VTi₂Si₃C₆ (P3m1), uniaxial strain ε = +1% along [11-20] by MACE-MPA-0 (machine-learned potential) => mean atomic volume 11.6 Å^3/atom
V₄Ta₅ (I4/mmm), at the lattice parameters of V₄W₅ by r²SCAN => density of states within about 0.2 eV of the Fermi energy 1.285 states/eV per atom
SnGe5SeTe5 (Cm) by PET-OMat-S (machine-learned potential) (remark: without LO-TO splitting) => maximum zone-center phonon frequency (no LO-TO splitting) 181 cm⁻¹
RhCo₄Ga₅ (P4/mmm), uniaxial strain ε = +1% along [001] by GGA-PBEsol => mean lateral strain ε_lat -0.406 %
In₅AlP₅Sb (P3m1), uniaxial strain ε = +2% along [1-100] by PET-OMat-S (machine-learned potential) => energy difference ΔE with respect to the unstrained lattice 2.410 meV per atom, σ (uniaxial, tension positive) 1.431 GPa
Sc₂HfO (P6₃/mmc) by DFT-LDA => mean atomic volume 15.9 Å^3/atom
CoNiPt₂ (Pmmm), ordering with Pmmm symmetry, 50% of pairs unlike by r²SCAN => calculated energy band gap 0.00 eV
ordered TaVSi₂As₁.₅P₀.₅ (I4mm) by GGA-PBEsol => density of states within about 0.4 eV of the Fermi energy 0.276 states/eV per atom, G_Hill 110.2 GPa, aggregate Young's modulus Y (VRH) 272.1 GPa, c11 368.5 GPa, c12 48.29 GPa, c13 85.89 GPa
AgCd₂GaS₄ (Pmn2₁), uniaxial strain ε = -2.4% along [001] by GGA-PBEsol => calculated direct gap E_g,dir 1.095 eV [expt.: unstrained AgCd2GaS4 (orthorhombic, Pmn21): optical gap 2.15 eV (300 K)]
V₂WO₈ (P1), ordering with Cm symmetry, 50% of pairs unlike by r²SCAN => mean atomic volume 12.9 Å^3/atom
Hf₂NbSn (Cmcm) by PET-OMat-S (machine-learned potential) (remark: without LO-TO splitting) => maximum zone-center phonon frequency (no LO-TO splitting) 187 cm⁻¹
BaPd₅ (F-43m) by r²SCAN => lowest q = 0 optical phonon frequency ν_opt (minus sign if imaginary) 27.32 cm⁻¹
VCo₇ (P-6m2) by SevenNet-l3i5 (machine-learned potential) => G_Hill 70.03 GPa, aggregate Young's modulus Y (VRH) 183.5 GPa, c11 256.5 GPa, c12 133.5 GPa, c13 86.70 GPa, c33 327.1 GPa
NaGaTe2 (Cccm) by DFT-LDA (remark: doubtful: it includes the strain energy of another functional's geometry) => formation energy -0.47 eV/atom
Cs2CdSe2 (Ibam), on the lattice of Cs2CdS2 by DFT-LDA => calculated energy band gap 1.98 eV
Ta₃Nb₄Co₆ (R-3m), +1.5% biaxial strain in (0001), no Poisson relaxation by MACE-MPA-0 (machine-learned potential) => energy difference ΔE with respect to the unstrained lattice 10.39 meV per atom, average in-plane stress (tensile positive) 7.420 GPa
HgGa4As4Se (R3m), +2.4% uniaxial strain along [1-100] by HSE => calculated direct gap E_g,dir 0.835 eV, energy difference ΔE with respect to the unstrained lattice 4.217 meV per atom, σ (uniaxial, tension positive) 2.418 GPa
Ti₃Sn (Pm-3m) by TM => mean atomic volume 17.7 Å^3/atom
Ag3Cu4 (I4/mmm) by BLYP => density of states within about 0.2 eV of the Fermi energy 0.291 states/eV per atom
MoRu₂Ni (P4/mmm), uniaxial strain ε = +1.6% along [100] by r²SCAN => mean atomic volume 13.3 Å^3/atom
Cu₂GaAsSe₄ (I-4) by PBE0-1/3 => strong optical absorption onset E_onset at 10 μm⁻¹ 2.815 eV, reflectance at 589 nm 29.46 %, index of refraction at 589 nm 3.374, Im(ñ) at 589 nm 0.000, index of refraction at 193 nm 2.894, Im(ñ) at 193 nm 1.555
Ba₃SSe₂ (Immm), applied [001]–[100] shear of +3% by GGA-PBEsol (remark: doubtful) => conduction-band effective mass 0.41 m_e
Mn₂RuAuSb₂ (P-4m2) by MACE-MPA-0 (machine-learned potential) => K_0 86 GPa
K6OSe2 (P-3m1), +4.5% shear strain between [1-100] and [0001] by LAK => median of the energy distribution of optical transitions 6.156 eV, energy difference ΔE with respect to the unstrained lattice 2.483 meV per atom, τ 0.609 GPa